HSE predicts that the complex formed by Be incorporated on the Ga sublattice and Ge incorporated on the Ga sublattice (Be(Ga)–Ge(Ga)) in wurtzite gallium mononitride (in its lowest form at each charge) (remark: not checked against measurements) has a lowest principal value of the elastic dipole (positive if it expands the crystal) (charge 0) of -11.0 eV, a middle principal value of the elastic dipole (positive if it expands the crystal) (charge 0) of -10.7 eV and a highest principal value of the elastic dipole (positive if it expands the crystal) (charge 0) of -9.7 eV.